## step in which adsorbed HfBr$_4$ and adsorbed H react to give adsorbed HfBr$_3$ and adsorbed HBr on Hf/N-terminated HfN(100)
harmonic transition-state theory on optB88-vdW//rev-vdW-DF2 results
remark: the same calculation in rev-vdW-DF2 missed its lab check on barriers; freeing the products takes more than this barrier; a reactant or product has no intact minimum
200 °C forward rate constant per site at unit coverages, log10(k/s⁻¹): -21.3
300 °C forward rate constant per site at unit coverages, log10(k/s⁻¹): -15.2
400 °C forward rate constant per site at unit coverages, log10(k/s⁻¹): -10.8

## initially bare amorphous InGaZnO$_4$ surface at an adsorbed HCl coverage of 7.7 nm⁻², removal of one surface atom as ZnCl2(g), 1.16 nm² cell
RPBE//r2SCAN+rVV10 results
remark: not checked against measurements; a rebuilt layer, which a real surface needn't reach; an upper bound; one patch of a glass that a learned potential made
energy of removal at the most favourable site found, using surface ligands where any are needed: 0.57 eV

## CoSi2 in Fm-3m, cleavage through a sheet of Sn on Si sites in the (111) plane, fluorite-type structure, 2.05 Sn per nm² or 1 per 4 primitive cells of the plane, neutral cell, cut between atomic planes 1.53 Å apart, with Si outermost on both sides
RPBE on rescaled r2SCAN geometries results
remark: not checked against measurements
E$_{seg}$ per Sn atom (bulk → relaxed cleavage surface, negative values weaken cohesion): -1.76 eV
relative change in relaxed work of separation with respect to the pure crystal: -21.4 %
energy per unit cross-sectional area to cleave into two relaxed surfaces: 2.06 J/m²

## aqueous [NbO(C2HO4)(C2O4)(H2O)2], distorted pentagonal bipyramidal, singlet, ligand bound by 4 carboxyl O, protonated at carboxyl O; ligand, in any protonation state: oxalate
ωB97M-V/SMD//B3LYP-D4 with no outer waters results
IAO charge on Nb: 1.83 e
intrinsic atomic orbital (IAO) charge of the C$_2$HO$_4$ ligand: -0.52 e
intrinsic atomic orbital (IAO) charge of the C$_2$O$_4$ ligand: -1.21 e
IAO charge per coordinated H2O (avg.): 0.22 e
q$_{IAO}$(O$_{oxo}$): -0.55 e
charge of the most positive hydrogen atom in the intrinsic atomic orbital basis: 0.453 e

## a-GaZnO (Ga:Zn = 1:2), O atom (neighbours Ga at 1.86 Å (which has 4 O), Zn at 1.93 Å (4 O), Zn at 2.10 Å (4 O), Ga at 2.14 Å (3 O); 2.77 Å from the defect) at an O vacancy holding one H (charge -1; as H on metal; the missing O was bonded to 3 Ga; nearest metals Ga at 1.5 Å, Ga at 1.9 Å, Ga at 2.0 Å, Zn at 2.5 Å and Zn at 3.4 Å)
HSE06 ΔSCF on r2SCAN geometries results
remark: not checked against measurements; a learned potential made the glass; it may ionize in a larger cell; metals trap two of the electrons, and in HSE06 such forms are almost never as stable as charge +1; without the cell's charged background, about 0.2 eV higher per unit of positive charge
O 1s core-level binding energy shift relative to the O average in the defect-free film: -0.46 eV

## cubic diamond (C), Na substitutional (Na$_{C}$), charge 0, spin 3/2, about Td symmetry, nucleus: C with 4 C at 1.54 to 1.55 Å, 2.54 Å from the atom with the most spin, mean of 12 alike
PBEsol on HSE06 geometries results
isotropic ¹³C hyperfine coupling constant: 3.34 MHz
b(¹³C) (where A∥ = a + 2b): -0.41 MHz
net spin within the atom's Voronoi cell: 0.014 electrons

## amorphous mixed oxide of indium, gallium and zinc in the atomic proportions 1:1:2, O atom (of a hydroxyl; neighbours Ga at 1.90 Å (which has 4 O), Zn at 2.07 Å (5 O); H at 0.978 Å; 0.98 Å from the defect) at interstitial H (charge +1; as a hydroxyl; nearest metals Ga at 2.4 Å, Zn at 2.6 Å, Zn at 2.8 Å, Ga at 2.8 Å and In at 3.0 Å), 1 eV broadening, energy scale calibrated to ZnO's measured peak
r2SCAN with half a core hole results
remark: not checked against measurements; a learned potential made the glass
cross-section at the top of the only O K-edge NEXAFS peak: 1.64 Mb

## amorphous mixed oxide of indium, gallium and zinc in the atomic proportions 1:3:6, Ga atom (neighbours O at 1.82, 1.83 and 1.88 Å; H at 1.61 Å; nearest metal Zn at 2.91 Å; 1.61 Å from the defect) at an O vacancy holding two H (charge 0; as two H on metals; the missing O was bonded to 1 Ga and 3 Zn; nearest metals Ga at 1.6 Å, Zn at 2.1 Å, Zn at 2.2 Å, Zn at 2.7 Å and Zn at 3.4 Å)
r²SCAN results
remark: such values missed their lab check; a learned potential made the glass
⁷¹Ga quadrupolar coupling constant C_Q: 8.4 MHz
quadrupolar asymmetry parameter η$_Q$: 0.18

## one Cl atom on free-standing graphene with a divacancy whose 4 rim atoms are replaced by N, where it lands
r2SCAN+rVV10 results
highest harmonic vibrational frequency of the guest (sheet fixed): 134 cm-1

## rhombohedral Pb$_2$ZrTiO$_6$ in R3m, substitutional Ru on the Zr site (Ru$_{Zr}$)
r2SCAN with HSE06 band edges results
remark: less sure for a partly filled d or f shell; a charge may not be stable; the host's gap is unsure
(3+/4+) CTL above the VBM: 0.46 eV
(3+/4+) CTL below the CBM: 3.42 eV
(2+/3+) CTL above the VBM: 0.51 eV
(2+/3+) CTL below the CBM: 3.37 eV
(+/2+) CTL above the VBM: 0.59 eV
(+/2+) CTL below the CBM: 3.29 eV

## diffusion of the pair of substitutional S and a vacancy on Ni sites along the coincidence interface of NiAl(110) with Si-terminated 3C-SiC(111), matched at 10:14 surface cells, rotated by 10.9°, SiC strained by 1.4% and -0.6%
RPBE results
remark: the same calculation in r2SCAN missed its lab check; an idealized interface
point-defect segregation energy from bulk NiAl (negative if exothermic): -2.32 eV

## a single W adatom on Al(111) with Pt in a quarter of its top layer
RPBE results
remark: the same calculation in r2SCAN+rVV10 missed its lab check on metal adatoms; a lower site may have been missed; the adatom is metastable, as it's lower once it enters or rearranges the surface; the added element's arrangement is assumed
E$_{ads}$ (vs. isolated atom, negative = bound): -3.520 eV

## bare bixbyite Y2O3(111), O atom (in C5HF6O2; bonded to C, and to Y of the surface) of reacted hexafluoroacetylacetone (enol) (split into C5HF6O2 (on Y) and H (on O)), coverage 0.52 per nm²
r2SCAN ΔSCF on r2SCAN+rVV10 geometries results
remark: not checked against measurements; other products may be lower; less sure, as electrons probably drifted into a level that the hole pulls down
O 1s XPS binding-energy shift relative to O bonded to C in gaseous 1,1,1,5,5,5-hexafluoro-2,4-pentanedione: -1.53 eV
core-hole screening contribution to the O 1s shift relative to O bonded to C in gaseous 1,1,1,5,5,5-hexafluoropentane-2,4-dione: -1.43 eV

## bare Pd(111), surface Pd atom (bonded to 9 Pd, and to W of the adsorbate; 0.1 Å above the adsorbate-free surface's top heavy atom; one of 3 alike) beside the adsorbed product of the step WF6 → WF5* + F*, coverage 0.95 per nm²
r2SCAN on r2SCAN+rVV10 geometries results
remark: the product may have lower forms
ground-state q$_{Bader}$(Pd): -0.04 e
final-state Bader charge of Pd, including the core-hole charge: 0.15 e
max–min spread in initial-state Pd 3d5/2 chemical shifts among like atoms: 0.08 eV

## ZrF$_4$ (amorphous), reaction ZrI4* → Zr vacancy + ZrI4(g) at a top Zr atom (originally bonded to 6 F), 1.39 nm² cell
HSE06-D3(BJ)//r2SCAN+rVV10 results
remark: not checked against measurements; one site of one small amorphous model
etch product desorption energy: 1.71 eV

## organosilicate glass (SiCOH) with 25% of its bridges as Si-CH$_2$-Si (Si$_{32}$C$_{16}$O$_{48}$H$_{32}$ model), reaction Si-C + CH3OH → Si-OCH3 + H-C of one molecule with one Si-C bond, at one 1.86 Å bond picked for a low transition state, with the attacked Si bonded to 3 O and 1 C, and the leaving C to 2 H and 2 Si at angles of 108°, 111° and 114° to the bond
rev-vdW-DF2 on r2SCAN+rVV10 geometries results
remark: the same calculation in r2SCAN+rVV10 missed its lab check on reaction energies; the glass is a bond-switching model
reaction energy ΔE referenced to the isolated molecule and the bare glass, negative if favorable: -0.78 eV

## amorphous porous organosilicate (SiCOH) with a 2:3 molar ratio of methyl groups to silicon (Si$_{27}$C$_{18}$O$_{45}$H$_{54}$ structural model), reaction Si-CH3 + HBr → Si-Br + CH4 of one molecule with one Si-CH3 bond, at one 1.84 Å bond picked for a low transition state, with the attacked Si bonded to 3 O and 1 C, and the leaving C to 3 H and 1 Si at angles of 111°, 111° and 111° to the bond
transition-state theory on r2SCAN+rVV10 results
remark: not checked against measurements; the glass is a bond-switching model; no tunnelling or back reaction
log10 of the attempt frequency in s⁻¹ at 25 °C, including the zero-point energy factor: 11.7
intrinsic rate constant at 400 °C with the molecule in place at the bond (log10 of the value in s⁻¹): -0.5
log₁₀ k$_{eff}$ (effective rate per bond in s⁻¹, equilibrium with 1 bar gas, 400 °C): -4.7
log10 of the attempt frequency in s⁻¹ at 400 °C, including the zero-point energy factor: 12.1
intrinsic rate constant at 900 °C with the molecule in place at the bond (log10 of the value in s⁻¹): 5.0
log₁₀ k$_{eff}$ (effective rate per bond in s⁻¹, equilibrium with 1 bar gas, 900 °C): -0.2

## amorphous In-Ga oxide (In:Ga = 1:2), O atom (of a hydroxyl; neighbours Ga at 1.96 Å (which has 5 O), In at 2.23 Å (6 O); H at 0.971 Å; 0.97 Å from the defect) at interstitial H (charge +1; as a hydroxyl; nearest metals Ga at 2.5 Å, Ga at 2.7 Å, Ga at 2.7 Å, In at 2.7 Å and Ga at 3.3 Å)
r2SCAN ΔSCF results
remark: a learned potential made the glass; without the cell's charged background, about 0.2 eV higher per unit of positive charge
O 1s core-level binding energy shift relative to the O average in the defect-free film: 1.25 eV

## hydroxylated β-Ga2O3(010), with 5.8 terminal OH and 5.8 bridging OH per nm², reaction O-H* + GaMe2(OiPr) → O-GaMe(OiPr)* + CH4 (first ligand exchange), 1.37 nm² cell
r2SCAN+rVV10 results
change in zero-point energy on adsorption, before reaction: 0.07 eV

## hexagonal La$_2$O$_3$, Si-Sr pair (Si$_{La}$–Sr$_{La}$), charge -2, atom: Sr with 7 O at 2.44 to 3.03 Å, part of the defect
HSE06 ΔSCF on r2SCAN geometries results
remark: such values missed their lab check, which had only other elements
Sr 3d BE shift referenced to the strontium-on-lanthanum defect with charge -1: 0.31 eV

## single Fe atom adsorbed on Ta(110)
r2SCAN+rVV10 results
remark: functionals disagree on its spin
nearest-neighbour distance to Ta at the preferred adsorption site: 2.47 Å
height above the topmost atom of the clean surface at the most stable adsorption site: 1.75 Å
Bader charge at the preferred adsorption site: -0.40 e
unsigned Hirshfeld spin moment of the adatom in its ground-state adsorption site: 2.66 μB

## gas-phase ligand-exchange reaction MoCl$_4$ + Al(C$_2$H$_5$)$_3$ → Mo(C$_2$H$_5$)Cl$_3$ + Al(C$_2$H$_5$)$_2$Cl
PBE0-D3(BJ)//ωB97X-D3(BJ) results
remark: not checked against measurements
enthalpy of reaction at 298 K: -79.6 kJ/mol

## interstitial Cl in amorphous In-Ga-Zn oxide (In:Ga:Zn = 1:2:1), charge -1, as a chloride ion, with Cl bonded to Zn at 2.27 Å, Zn at 2.57 Å
r²SCAN results
remark: a learned potential made the glass
wavenumber of the highest harmonic normal mode of the defect in a frozen host: 287 cm-1
Bader charge on that Cl atom: -0.68 e

## 4H-SiC, Al-H pair (Al$_{Si}$–H$_{i}$), on the quasi-cubic site of Si, net spin 1 μB at charge -1 and 0 μB at charge -2
DD-r2SCAN results
remark: one charge is never the lowest (negative U); the pair isn't bound at some charges; such values missed their lab check
reorganisation energy λ for q = -1, starting at the q = -2 equilibrium geometry: 0.68 eV
S$_{HR}$ in charge state -1, from the geometry of charge state -2: 10
ħω_eff, charge state q = -1, along the -1/-2 configuration coordinate: 64 meV
reorganisation energy λ for q = -2, starting at the q = -1 equilibrium geometry: 0.84 eV
S$_{HR}$ in charge state -2, from the geometry of charge state -1: 11
ħω_eff, charge state q = -2, along the -1/-2 configuration coordinate: 75 meV